Crystal	Symmetry	Method	Bulk elastic modulus [GPa]	observed
NaKS	Pnma	r2SCAN+rVV10	29	-
In2SbP	I-42d	r2SCAN+rVV10	57	-
ZnLiNaS2	P3m1	r2SCAN+rVV10	47	-
NiBiTe	P2_13	r2SCAN+rVV10	86	-
HfCuNaSe3	Pnma	DFT (r2SCAN)	39	-
Th3P4-type La3S4	-	DFT (r2SCAN)	79	bulk modulus 74 GPa
Pd3Bi2S2	I213	DFT (r2SCAN)	72	-
cinnabar-type mercuric selenide	P3_221	DFT (r2SCAN)	15	HgSe (zincblende, F-43m): bulk modulus 51.7 GPa
SnCs2Te4	Pnma	r2SCAN+rVV10	16	-
Zr4InTe8	R-3m	DFT (r2SCAN)	17	-
Pd4SrSi2	Cmmm	DFT (r2SCAN)	110	-
BaGa2O4 (barium gallate)	P6_3	DFT (r2SCAN)	79	-
Al3AsSe3	Cm	DFT (r2SCAN)	45	-
MgSb2Te4	R-3m	r2SCAN+rVV10	32	-
Ni2Li2C	P4/mmm	DFT (r2SCAN)	108	-
Mg2SrO3	Immm	DFT (r2SCAN)	123	-
TcCr8	I4/mmm	DFT (r2SCAN)	131	-
AgAlSiSe4	I-4	r2SCAN+rVV10	39	-
KAgHfTe3	P21/m	DFT (r2SCAN)	26	-
MgCu2SiTe4	I-42m	r2SCAN+rVV10	55	-
Cu10MgCa	Pmmm	DFT (r2SCAN)	111	-
ZrSrP2	R-3m	DFT (r2SCAN)	81	-
CaMg(PO4)F	C2/c	DFT (r2SCAN)	103	-
InMg2AgTe4	Pmn2_1	r2SCAN+rVV10	41	-
SrGa2S4	Cccm	r2SCAN+rVV10	42	-
TaSrF7	P2_1/m	DFT (r2SCAN)	59	-
Ni6Gd3Si2	Im-3m	DFT (r2SCAN)	122	-
Sr7W4O19	C2/m	r2SCAN+rVV10	120	-
Mn2Ho2C3	C2/m	DFT (r2SCAN)	140	-
TlHf3C	Pm-3m	r2SCAN+rVV10	156	-
FeB-type YPt	Pnma	r2SCAN+rVV10	114	-
SnS2O6F2	P2_1/c	r2SCAN+rVV10	20	-